Simulation summary

| crystal | case | theory | remark | theoretical intrinsic coercivity from the steepest slope of the polarization-reversal path, forward [MV/cm] | homogeneous-switching coercive field from the path's steepest slope, backward [MV/cm] |
|---|---|---|---|---|---|
| V/N co-substituted polar orthorhombic ZrO2, V at 12.5% of the cation sublattice and N at 6.25% of the anion sublattice | stress-free, single Zr28V4O60N4 special quasirandom structure, collective polarization reversal through the nonpolar tetragonal intermediate | r2SCAN+rVV10 | this method missed its lab check; the polar phase is strongly distorted; a more distorted form of the stress-free polar phase is lower; real films switch at far lower fields | 19.3 | 12.6 |
| Hf0.5Zr0.5O2 (polar orthorhombic, No. 29) doped with La and W on 6.25% and 3.12% of the cation sites respectively | stress-free boundary conditions, one quasirandom Zr15Hf14La2WO64 simulation cell, whole-cell polarization switching that swaps polar and spacer layers | r²SCAN | the same calculation in r2SCAN+rVV10 missed its lab check; real films switch at far lower fields | 7.9 | 8.2 |
| polar orthorhombic (Pca21) Hf0.5Zr0.5O2 with Pr on 6.25% of the cation sites and compensating vacancies on 1.56% of the O sites | stress-free, one quasi-random Hf15Zr15Pr2O63 cell, uniform polarization reversal with the polar and spacer layers swapping roles | r²SCAN | the same calculation in r2SCAN+rVV10 missed its lab check; the saddle didn't fully converge; another path to the same state is lower; real films switch at far lower fields | 12.4 | 7.9 |
| Pca2₁ ZrO2 with 12.5% Ti on the cation sites | film orientation (111), biaxial strain -2%, one Zr28Ti4O64 SQS, switching path: uniform, via Pbcm, oxygen through the cation planes | DFT-LDA | the same calculation in r2SCAN+rVV10 missed its lab check; real films switch at far lower fields | 11.6 | 11.3 |
| (Be, Hf)-codoped w-GaN with Be on 12.5% and Hf on 12.5% of cation sites | zero stress, single Ga36Be6Hf6N48 SQS, homogeneous polarization switching via the nonpolar h-BN-like phase | r2SCAN+rVV10 | this method missed its lab check; real films switch at far lower fields | 27.4 | 26.9 |
| HfO2 (polar orthorhombic, Pca2_1) with Ca on 3.12% of cation sites and O-site vacancies of which 1.56% of O sites are compensating and 3.12% uncompensated | stress-free boundary conditions, one quasirandom Hf31CaO61 simulation cell, whole-cell polarization switching that swaps polar and spacer layers | r2SCAN+rVV10 | this method missed its lab check; real films switch at far lower fields | 15.2 | 9.9 |
| polar orthorhombic (Pca21) Hf0.5Zr0.5O2 with Ga on 12.5% of the cation sites and compensating vacancies on 3.12% of the O sites | (001) film at +2% biaxial strain, one quasi-random Hf14Zr14Ga4O62 cell, uniform polarization reversal with oxygen crossing the cation planes, through Pbcm | DFT-LDA | the same calculation in r2SCAN+rVV10 missed its lab check; the polar phase is strongly distorted; includes an atom's hop to another site; real films switch at far lower fields | 20.5 | 15.7 |
| HfO2 (polar orthorhombic, No. 29) doped with Al and V on 6.25% and 6.25% of the cation sites respectively | stress-free, single Hf28Al2V2O64 special quasirandom structure, collective polarization reversal through the nonpolar tetragonal intermediate | DFT-LDA | the same calculation in r2SCAN+rVV10 missed its lab check; the tetragonal structure is distorted; real films switch at far lower fields | 36.7 | 10.8 |
| HfO2 (polar orthorhombic, No. 29) doped with Y and Ta on 6.25% and 6.25% of the cation sites respectively | film orientation (001), biaxial strain -2%, one Hf28Y2Ta2O64 SQS, switching path: uniform, via Pbcm, oxygen through the cation planes | DFT-LDA | the same calculation in r2SCAN+rVV10 missed its lab check; real films switch at far lower fields | 22.4 | 24.2 |
| Gd/F co-substituted polar orthorhombic HfO2, Gd at 6.25% of the cation sublattice and F at 3.12% of the anion sublattice | σ = 0, Hf30Gd2O62F2 SQS (one configuration), homogeneous P reversal through Pbcm, O anions traversing the metal planes | r2SCAN+rVV10 | this method missed its lab check; real films switch at far lower fields | 18.6 | 17.9 |
| polar Pca2₁ phase of ZrO2 with 3.12 cat.% Zn and compensating vacancies on 1.56% of O sites | (001) layer under equibiaxial strain of -2%, one Zr31ZnO63 special quasi-random cell, domain-wall-free polarization reversal through the tetragonal phase | r2SCAN+rVV10 | this method missed its lab check; real films switch at far lower fields | 9.1 | 7.1 |
| polar Pca2₁ phase of Hf0.5Zr0.5O2 with 3.12 cat.% Be and compensating vacancies on 1.56% of O sites | film orientation (111), biaxial strain 0%, one Zr16Hf15BeO63 SQS, switching path: uniform, via Pbcm, oxygen through the cation planes | r2SCAN+rVV10 | this method missed its lab check; real films switch at far lower fields | 14.5 | 14.6 |